DFT results

monoclinic Ba4PdPt in C2/m, no. 12
functional: r²SCAN+rVV10
bulk elastic modulus: 15 GPa

tetragonal Ca2FeIr3Si4 in P-4m2, no. 115
functional: r2SCAN
principal EFG component Vzz at the Ca site: 1.15 ×10²¹ V/m²
ηQ(Ca): 0.05
absolute value of the nuclear quadrupole coupling constant of calcium: 1.13 MHz
highest Ca NQR frequency: 0.243 MHz
principal EFG component Vzz at the Fe site: -3.12 ×10²¹ V/m²
ηQ(Fe): 0.78

monoclinic Sr2Mg3In2 in C2/m, no. 12
functional: r2SCAN
net magnetization: 0.015 T
degree of spin polarisation at the Fermi energy: 3 %

rhombohedral Tm3Pt4 in R-3, no. 148
functional: r2SCAN
G: 34.4 GPa
E-modulus: 94.9 GPa
Poisson ratio (ν): 0.38
density: 15.7 g/cm3
bulk modulus B: 132 GPa
elastic anisotropy index Aᵁ: 0.42

monoclinic La4Co2Sn5 in C2/m, no. 12
functional: r2SCAN
net spin moment: 0.0 μB/atom

monoclinic CuWO3F2 in P21/m, no. 11
functional: r2SCAN
average volume of copper atoms by Bader partitioning: 9.8 Å^3
average volume of tungsten atoms by Bader partitioning: 9.0 Å^3
average volume of oxygen atoms by Bader partitioning: 14.8 Å^3
average volume of fluorine atoms by Bader partitioning: 12.8 Å^3

orthorhombic zirconium tungsten phosphate in Pbcn, no. 60
functional: r2SCAN
stiffness matrix element C11: 84.6 GPa
stiffness matrix element C12: 30.4 GPa
stiffness matrix element C13: 32.6 GPa
stiffness matrix element C22: 139 GPa
stiffness matrix element C23: 73.9 GPa
stiffness matrix element C33: 150 GPa

Mn2O3F in Imma
functional: r²SCAN+U
m(F): 0.05 μB

FrNa2BS3 in Pmmn
functional: r²SCAN + spin-orbit coupling
spin splitting of the valence band: 0.00 meV
coefficient α of the SOC-induced valence-band spin splitting: 0.00 eV Å
magnitude of the conduction-band spin splitting: 0.00 meV
conduction band spin splitting parameter αc: 0.00 eV Å

tetragonal Y2MnIr3Si4 in P-4m2, no. 115
functional: r2SCAN
N(EF) with SOC: 0.52 per eV per atom
cohesive energy with SOC: 5.92 eV/atom

monoclinic CuAuF5 in C2/c, no. 15
functional: r²SCAN+rVV10 shifted to the HSE06 gap
lowest photon energy with direct absorption coefficient α_dir ≥ 1 μm⁻¹: 3.98 eV
theoretical onset energy in excess of the band gap Eg: 0.06 eV
lowest photon energy with direct absorption coefficient α_dir ≥ 10 μm⁻¹: 4.06 eV
absorption coefficient at 589 nm from direct transitions: 0.00 per μm
theoretical maximum power conversion efficiency of a 0.5 μm thick solar cell from direct absorption: 0.0 %

cubic La21Fe8Sn7C12 in Fm-3m, no. 225
functional: r2SCAN
average Bader charge of La: 1.45 e
average Bader charge of Fe: 0.33 e
average Bader charge of Sn: -1.97 e
average Bader charge of C: -1.61 e

Zr2Zn3In3 in Pmmm
functional: r2SCAN
stiffness matrix element C44: 66.1 GPa
stiffness matrix element C55: 65.5 GPa
stiffness matrix element C66: 69.0 GPa

rhombohedral Ag3Bi3MnSe8 in R-3m, no. 166
functional: r²SCAN+rVV10
cell volume per atom: 25 A^3/atom

Pt7InGe2 in I4/mmm
functional: r2SCAN
principal EFG component Vzz at the In site: -0.34 ×10²¹ V/m²
ηQ(In): 0.00
absolute value of the nuclear quadrupole coupling constant of indium: 6.39 MHz
highest In NQR frequency: 1.07 MHz
principal EFG component Vzz at the Ge site: 0.73 ×10²¹ V/m²
ηQ(Ge): 0.00

Cu2NiGeTe4 in I-42m
functional: r²SCAN+rVV10
average Bader charge of Cu: 0.18 e
average Bader charge of Ni: 0.13 e
average Bader charge of Ge: 0.38 e
average Bader charge of Te: -0.22 e

rhombohedral RbNaI2 in R-3m, no. 166
functional: r²SCAN+rVV10 shifted to the HSE06 gap
lowest photon energy with direct absorption coefficient α_dir ≥ 1 μm⁻¹: 4.75 eV
theoretical onset energy in excess of the band gap Eg: 0.01 eV
lowest photon energy with direct absorption coefficient α_dir ≥ 10 μm⁻¹: 5.61 eV
absorption coefficient at 589 nm from direct transitions: 0.00 per μm
theoretical maximum power conversion efficiency of a 0.5 μm thick solar cell from direct absorption: 0.0 %

RaCrS2 in P4/nmm
functional: r²SCAN+rVV10
chromium 3d occupation number per atom: 4.8
barycentre of the filled part of the Cr 3d band referenced to the Fermi energy: -2.56 eV
sulfur 3p occupation number per atom: 5.1
barycentre of the filled part of the S 3p band referenced to the Fermi energy: -3.80 eV

orthorhombic Nb2WMo2 in Cmcm, no. 63
functional: r2SCAN
400–700 nm absorption cross section per volume of a sphere in water in the small-particle limit: 11 μm²/μm³
700–1350 nm absorption cross section per volume of a sphere in water in the small-particle limit: 3.8 μm²/μm³

CsTlSe in P4/nmm
functional: r²SCAN+rVV10
electron density-of-states effective mass: 0.85 mₑ
Nc at 300 K: 2e+19 cm^-3
ΔE to next CB: 0.00 eV
hole mass: 1.5 mₑ
valence band DOS mass: 3.4 mₑ
300 K effective density of valence-band states NV: 1.6e+20 cm^-3

monoclinic Na3RhF6 in P21/c, no. 14
functional: r2SCAN
m* of holes at 8° from the normal to (001): 22 mₑ
b-axis hole effective mass: 32 mₑ
m* of holes at 8° from the a-axis: 39 mₑ

monoclinic Li3MnZr2Se6 in C2/m, no. 12
functional: r2SCAN
cell volume per atom: 20 A^3/atom

tetragonal K2NbOF5 in I4, no. 79
functional: r2SCAN
minimum Nb–O interatomic distance: 1.76 Å
minimum Nb–F interatomic distance: 1.95 Å
minimum K–F interatomic distance: 2.69 Å

rhombohedral Rb3UPu3S8 in R-3m, no. 166
functional: r²SCAN+rVV10
electron effective mass in the ab plane: 5.2 mₑ

rhombohedral BaSr3Mg8 in R3m, no. 160
functional: r2SCAN
wavelength of the reflectance dip: 460 nm
minimum reflectance of the dip: 48 %

orthorhombic chromium ditelluride in Cmce, no. 64
functional: r²SCAN+rVV10
wavelength of the reflectance dip: 600 nm
minimum reflectance of the dip: 32 %

monoclinic CrPSeS3 in C2/m, no. 12
functional: r²SCAN+rVV10
bulk elastic modulus: 32 GPa

orthorhombic Na3ScSi2O7 in Pnma, no. 62
functional: r²SCAN shifted to the HSE06 gap
static refractive index n(0): 1.62
electronic dielectric constant: 2.61
n at 589 nm: 1.63
zero-frequency electronic birefringence Δn(0): 0.011
double refraction for 589 nm light: 0.012
Abbe number Vd: 51

tetragonal ZnGa2Al in P4/mmm, no. 123
functional: r2SCAN
remark: elastically unstable
density: 5.93 g/cm3

RuPtGa2 in P4/mmm
functional: r2SCAN
absolute value of the nuclear quadrupole coupling constant of gallium: 13.3 MHz
highest Ga NQR frequency: 6.73 MHz

Ti5Si in R32
functional: r2SCAN
cell volume per atom: 16 A^3/atom

tetragonal Ba2ZrTe2S2 in I4/mmm, no. 139
functional: r²SCAN+rVV10
stiffness matrix element C11: 115 GPa
stiffness matrix element C12: 38.3 GPa
stiffness matrix element C13: 19.0 GPa
stiffness matrix element C33: 85.3 GPa
stiffness matrix element C44: 15.7 GPa
stiffness matrix element C66: 37.8 GPa